Computed values

1. α-AlF3(01-12) at its fivefold site, reaction Al* + 3 F* + CF3COOH(g) → Al vacancy + AlF2(CF3COO)(g) + HF(g) at a top Al atom (originally bonded to 5 F), 1.92 nm² cell: r2SCAN+rVV10 (remark: this method missed its lab check on which materials etch) ΔE_overall per atom removed 5.46 eV
2. monoclinic hafnium dioxide (P21/c), Nb_Hf–Y_Hf, charge +1, spin 1/2, about C1 symmetry, nucleus: O with 1 Nb at 1.88 Å, 1 Hf at 2.20 Å and 1 Y at 2.23 Å, 2.88 Å from the atom with the most spin: HSE06 a_iso(¹⁷O) -3.73 MHz, ¹⁷O dipolar hyperfine coupling T (A∥ = a_iso + 2T) -3.29 MHz, ¹⁷O quadrupolar coupling constant CQ -0.82 MHz, quadrupolar asymmetry parameter ηQ 0.73, Voronoi atomic spin population ρ 0.017 electrons, s-projected spin magnetization within the atom's PAW sphere 0.001 electrons
3. amorphous Si3N4 with 4.3 NH2 and 4.3 NH per nm², etch step (*N)SiF3 + HCl(g) → *NH + SiClF3(g) (HCl breaking the last Si-N back bond; once the site has reacted with 2 HF; the site also has a dative bond to *NH2), at the Si that starts bonded to F at 1.61, F at 1.61, F at 1.63, N at 1.73 and N at 2.15 Å, whose 1.73 Å bond breaks, 1.16 nm² cell: r2SCAN+rVV10 (remark: its edge-sharing tetrahedra may be unusually reactive; one patch of a glass that a learned potential made; one site of one small amorphous model; the surface is metastable, as it has a lower form) vacuum-referenced energy of the slab's highest occupied state after reaction and desorption of any volatile product -4.64 eV, slab LUMO energy vs. vacuum after reaction, with any gas-phase product removed -0.78 eV, change in outward dipole moment per cell after the reaction step and removal of any gaseous product, relative to the surface before the step 0.18 e Å
4. PtSSe on ZrS2 with the S plane at the interface (S-Pt-Se upward), sliding from AbC AcB to AbC BaC stacking, anion positions in capital letters, lowest plane first, strained to remove the lattice mismatch: LDA (remark: not checked against measurements; the LDA lacks long-range dispersion) interlayer binding energy in AbC AcB stacking 12.64 meV/Å²
5. a shorted capacitor of polar (Pca21) HfO2 (111) between Ru(0001) electrodes, 6 cation planes thick, hcp Ru strained to fit the film, abrupt single-domain model, polarization counted from cubic fluorite, with 1 O removed for each outermost cation at its top interface, polarized toward the top interface, planes counted from the interface that the polarization points away from: r2SCAN+rVV10 (remark: not checked against measurements) average Bader charge of the cations in cation plane 1 2.56 e, average Bader charge of the cations in cation plane 2 2.66 e, average Bader charge of the cations in cation plane 3 2.66 e, average Bader charge of the cations in cation plane 4 2.66 e, average Bader charge of the cations in cation plane 5 2.65 e, average Bader charge of the cations in cation plane 6 2.01 e
6. Ge(110) surface with each topmost Ge atom bonded to one H atom, etch step (*Ge)(*GeH)Ge(OH)2 + H2O(g) + H2O(g) → (*GeH)Ge(OH)3 + *GeH + H2O(g) (H2O breaking the Ge-Ge back bond, with a second H2O as the proton's relay; once the site has reacted with 1 H2O), simulation cell of 1.36 nm²: HSE06-D3(BJ)//r2SCAN+rVV10 with a ωB97M-V cluster correction (remark: r2SCAN+rVV10 missed its lab check on barriers) reaction barrier measured from the adsorbed initial state 1.23 eV, saddle-point energy relative to the separated-reactant asymptote 0.26 eV, backward activation energy Ea,b (adsorbed products as reference) 0.93 eV
7. zircon-type ZrSiO4, V_O–V_O, charge -3, spin 1/2, about C1 symmetry, nucleus: Zr with 6 O at 2.13 to 2.72 Å and 1 Zr at 3.09 Å, 3.09 Å from the atom with the most spin: HSE06 (remark: hardly checked against measurements for such a metal; much of the isotropic part may be the PAW potential's error; the isotropic part is numerically unsure by about 3 MHz; the orbital term is left out, and may be large; the isotropic part lacks core polarization) ⁹¹Zr hyperfine interaction tensor eigenvalue closest to zero -22.0 MHz, intermediate-magnitude principal value of the ⁹¹Zr hyperfine tensor -26.8 MHz, zirconium-91 principal hyperfine coupling (largest in magnitude) -53.1 MHz
8. α-quartz silicon dioxide (P3221), Zr_Si–O_i, minimum-energy configuration at every charge state: DD-r2SCAN (remark: not checked against measurements) ε(0/−) − Ev 5.29 eV, pressure coefficient of the (0/-1) charge transition level with respect to the valence band edge 7 meV/GPa, pressure coefficient of the energy separation from the (0/-1) level up to the CBM 122 meV/GPa
9. dissociation of Si3H8* into SiH3SiH2* and SiH3* on the Si-terminated Mo3Si(110) slab precovered by N(CH3)2 at 3.7 per nm², in-plane cell area 1.35 nm²: harmonic transition-state theory on rev-vdW-DF2 (remark: this method missed its lab check on clean surfaces' barriers; the layer rearranges into a higher form than its reference, and a lower one may exist; an adsorbate has partly split; the search may have missed a lower arrangement of the layer) 200 °C forward rate constant, log10(k/s⁻¹) 9.2, 300 °C forward rate constant, log10(k/s⁻¹) 9.8, 400 °C forward rate constant, log10(k/s⁻¹) 10.2, lg(k_rev/s⁻¹) at 300 °C, site-normalised, unit coverages 3.9
10. gaseous Mo(cod)(CO)3, name: tricarbonyl(1,5-cyclooctadiene)molybdenum: binary-encounter-Bethe (BEB) theory on G0W0 levels//ωB97X-D3(BJ) (remark: not checked against measurements) total EI cross section (50 eV) 35.2 Å², total EI cross section (70 eV) 37.4 Å², total EI cross section (100 eV) 36.6 Å², total EI cross section (200 eV) 29.3 Å², total EI cross section (500 eV) 17.4 Å², total EI cross section (1000 eV) 10.6 Å²
11. 4H-carborundum (P63mc), substitutional vanadium on the silicon site next to a fluorine interstitial, minimum-energy configuration at every charge state: DD-r2SCAN (remark: not checked against measurements) lowest eigenvalue of the elastic dipole tensor in charge state -2, with the Fermi level at the VBM (positive for lattice expansion) 17.7 eV, elastic dipole tensor, middle principal component, q = -2, EF at VBM, positive if the defect expands the lattice 19.7 eV, most positive principal value of the elastic dipole tensor for charge state -2, Fermi level pinned at the VBM (positive for an expansive defect) 27.6 eV
12. monoclinic zirconium oxide, N_O–Sr_Zr, charge +2, spin 1/2, on the O site with 3 Zr at a mean 2.09 Å, about C1 symmetry, nucleus: Zr with 7 O at 2.01 to 2.35 Å, 3.15 Å from the atom with the most spin: PBEsol on HSE06 geometries (remark: the isotropic part is numerically unsure by about 3 MHz; the isotropic part lacks core polarization) a_iso(⁹¹Zr) -16.1 MHz
13. In-Zn-O in the amorphous phase (In:Zn at. ratio 1:3), O atom (bonded to 1 In and 3 Zn at 1.96 to 2.16 Å), quenched, defect-free, sample ID 6: LAK on r2SCAN geometries (remark: such values missed their lab check; a learned potential made the glass) ¹⁷O C_Q 2.70 MHz
14. near-interface C_O in a-SiO2/a-InGaZnO4 (model 2), z = 3.4 Å into amorphous InGaZnO4, with z = 0 at interface 2: TASK (remark: one site in one model; one charge is only metastable; the glass itself may hold the carrier; includes a wider rearrangement of the stack; its depth differs with its charge; the same calculation in HSE06 missed its lab check) thermodynamic transition level ε(+4/+3) relative to the valence band maximum of amorphous InGaZnO4 3.00 eV
15. pristine Cu(100), S atom (bonded to H and C, and to 2 Cu of the surface) of intact adsorbed EtSH, adsorbed at a surface density of 0.99 × 10¹⁴ per cm²: PBEsol ΔSCF on r2SCAN+rVV10 geometries (remark: its lab check passed, but had no case like this) S 2p3/2 binding energy (referenced to the Fermi level, calibrated to one measured line) 163.97 eV
16. amorphous In2O3, O atom (bonded to 3 In at 2.05 to 2.07 Å), defect-free, quenched sample 5: r2SCAN with semicore states (remark: such values missed their lab check; a learned potential made the glass) ¹⁷O C_Q 6.38 MHz
17. c-elemental silicon, gold on a lattice site next to a vanadium interstitial, charge 0, spin 1, about C3v symmetry, nucleus: Si with 4 Si at 2.36 to 2.42 Å and 1 V at 2.74 Å, 2.74 Å from the atom with the most spin, mean of 3 alike: HSE06 (remark: the isotropic part lacks core polarization) isotropic ²⁹Si hyperfine parameter A_iso 4.12 MHz, axial spin-dipolar term b of the ²⁹Si A-tensor (A∥ = a_iso + 2b) -4.25 MHz
18. P_i in amorphous Ru37Ta37N26, inserted into the largest voids, then relaxed, average over sites: r2SCAN (remark: a learned potential made the glass) Bader partial charge of phosphorus at the transition state of the lowest-activation-energy hop -0.67 e, volume assigned to phosphorus by Bader partitioning at the transition state of the lowest-activation-energy hop 16.4 Å^3, P magmom at the transition state of the easiest hop 0 μB, first-neighbor distance of P at the saddle of the hop with the lowest activation energy 2.19 angstrom
19. single C-for-N substitution at an inner site of unsupported monolayer WSi2N4: dielectric-dependent range-separated hybrid r2SCAN (remark: a shallow level, mostly set by the cell's size; depends on the cell's size; such values missed their lab check) ε(0/−) − Ev 0.87 eV, Ec − ε(0/−) 2.39 eV, ε(0/-1) vs. vacuum -4.93 eV
20. Cl on O's site in amorphous In-Ga oxide (In:Ga = 1:2), at an O site originally bonded to Ga at 1.88 Å, Ga at 1.94 Å, Ga at 2.03 Å, Ga at 2.07 Å, Fermi level at the conduction band minimum, against ½Cl2 and ½O2: HISS (remark: a learned potential made the glass; not checked against measurements; one site in one model; includes a lasting rearrangement of the glass) energy required to form the defect in charge state +1 3.59 eV
21. amorphous In-Ga-Zn oxide (In:Ga:Zn = 5:1:3), O atom (bonded to 3 In and 1 Zn; 3.70 Å from the defect) at an O vacancy holding one H (charge -1; as H on metal; the missing O was bonded to 4 In; nearest metals In at 1.8 Å, In at 1.9 Å, In at 2.1 Å, In at 2.8 Å and Ga at 3.7 Å): LAK on r2SCAN geometries (remark: such values missed their lab check; a learned potential made the glass; it may ionize in a larger cell; metals trap two of the electrons, and in HSE06 such forms are almost never as stable as charge +1) ¹⁷O C_Q -0.88 MHz
22. hexagonal lanthanum(III) oxide, C_O defect, total magnetic moment 1 μB for q = +1 and 2 μB for q = 0, metastable configuration at q = 0: r2SCAN (remark: one charge is never the lowest (negative U); such energies were too low in their lab check) vertical photoionization energy for electron emission from charge state 0 1.62 eV
23. a single Rh adatom on Ag(111): PBEsol (remark: the same calculation in r2SCAN+rVV10 missed its lab check on barriers) Ed (hopping, easiest direction) 0.050 eV
24. substitutional Pt at the Ti site 2.8 Å below the Si/Ti-terminated C54-TiSi2(131) surface, lattice constants ordered a < b < c: r2SCAN+rVV10 on rescaled rev-vdW-DF2 geometries (remark: the same calculation in rev-vdW-DF2 missed its lab check on pure metals) substitution energy of Pt for Ti relative to bulk Pt and bulk Ti 1.23 eV, energy change on moving the impurity to this site from an equivalent site 4.6 Å below the surface 0.27 eV
25. dissociation of adsorbed Hf(NH2)F4 into adsorbed Hf(NH2)F3 and F on the Hf/N-terminated HfN(100) surface: harmonic transition-state theory on optB88-vdW//rev-vdW-DF2 (remark: the same calculation in rev-vdW-DF2 missed its lab check on barriers) 200 °C forward rate constant, log10(k/s⁻¹) -1.3, 300 °C forward rate constant, log10(k/s⁻¹) 1.1, 400 °C forward rate constant, log10(k/s⁻¹) 2.9, lg(k_rev/s⁻¹) at 300 °C, site-normalised, unit coverages 5.3
26. W(110) with half a monolayer of O adsorbed at three-fold hollows in a (2×1) pattern, Ru atom (in O2Ru; bonded to 2 O, and to 3 W of the surface) of reacted RuO4 (split into O2Ru (on W) and 2 × O (on W)), adsorbed at a surface density of 0.88 × 10¹⁴ per cm²: RPBE ΔSCF on r2SCAN+rVV10 geometries (remark: not checked against measurements; other products may be lower; less sure for a transition metal in a compound) XPS chemical shift of Ru 3d5/2 vs. Ru bonded to 4 O in RuO4(g) (adsorbate-free surface work function added) -10.88 eV
27. heavily S-doped AlN (P6₃mc) at a doping level of 6.7×10²⁰ cm⁻³ (1.39% of N replaced), periodic array of neutral dopants, at the undoped r2SCAN lattice, a competing form, site symmetry 3m: r2SCAN (remark: not checked against measurements) energy relative to the preferred form with site symmetry m 0.46 eV, mean nearest-neighbour distance of sulfur 2.237 angstrom, shortest S nearest-neighbor distance 2.231 angstrom, largest distance from S to a nearest neighbor 2.254 angstrom, displacement of the S atom from its ideal lattice site 0.01 angstrom, net magnetic moment per dopant 0.70 μB
28. Ga-Zn-O in the amorphous phase (Ga:Zn at. ratio 1:1), Ga atom (with a share of the trapped electrons; neighbours O at 1.86, 1.87 and 1.89 Å; nearest metal Ga at 2.58 Å; 2.88 Å from the defect) at interstitial H (charge -1; as a hydroxyl; nearest metals Zn at 2.6 Å, Ga at 2.6 Å, Zn at 2.7 Å, Zn at 2.8 Å and Ga at 2.9 Å): HSE06 ΔSCF on r2SCAN geometries (remark: not checked against measurements; a learned potential made the glass; metals trap two of the electrons; without the cell's charged background, about 0.2 eV higher per unit of positive charge) Ga 2p core-level shift (CLS) from the mean Ga binding energy in the pristine film -0.50 eV
29. a bilayer of GaSe-type GaInSe2 (Se-In-Ga-Se from the bottom) on SnSe2 in AbC BaaB stacking, sites lettered from the bottom, anions in capitals, strained to a common lattice: r2SCAN+rVV10 (remark: not checked against measurements) valence band edge Ev relative to the upper vacuum level (at fractional position 0.25 along the line from Γ to K) -5.936 eV, layer 1 contribution to the VBM (layers counted from the bottom) 20 %, layer 2 contribution to the VBM (layers counted from the bottom) 80 %, conduction band minimum at M relative to the top vacuum level -5.034 eV, proportion of the conduction-band-edge state localised in layer 1 from the bottom 98 %, proportion of the conduction-band-edge state localised in layer 2 from the bottom 2 %
30. elementary step SiH4* + F* ⟶ SiH3* + HF* on F-precovered Ir(211) at 12.8 F per nm², in-plane cell area 1.09 nm²: rev-vdW-DF2 (remark: the layer rearranges into a higher form than its reference, and a lower one may exist) breaking Si-H bond distance at the TS 2.01 angstrom, H–F distance in the transition state, forming bond 1.35 angstrom, imaginary frequency of the transition state (magnitude, rigid slab) 865 1/cm, net QTAIM charge on the adsorbate in the transition state 1.05 e, zero-point vibrational energy correction to the forward reaction barrier -0.13 eV
31. N3≡Si• dangling bond near the Si3N4/GaN(1-100) interface, z = 4.5 Å into amorphous Si3N4, with z = 0 at interface 1: TASK (remark: one site in one model; a metastable level in HSE06; the same calculation in HSE06 missed its lab check) energy of the +1/0 transition level relative to the valence-band edge of GaN 2.75 eV, energy of the 0/-1 transition level relative to the valence-band edge of GaN 3.10 eV
32. breaking of the Si-O bond in Si(OH)3-OB(OH)3⁻ (a model cluster for borosilicate glass) by H2PO4⁻ in aqueous solution, with 3 extra explicit water molecules and 1 M etchant, via an associative route: ωB97M-V/SMD//B3LYP-D4 (remark: this method missed its lab check; continuum solvation is poor at so high a charge) contribution of the gas-phase electronic energy to Δ‡G at T = 25 °C 47.3 kJ/mol, continuum solvation term of the activation Gibbs energy ΔG‡ at 25 °C 6.0 kJ/mol, ZPE contribution to ΔG‡ at 25 °C -5.9 kJ/mol, finite-temperature enthalpy correction to the Gibbs free energy barrier (without ZPVE) at 25 °C -2.1 kJ/mol, entropic contribution (−TΔS‡) to the Gibbs free energy of activation at 25 °C 6.5 kJ/mol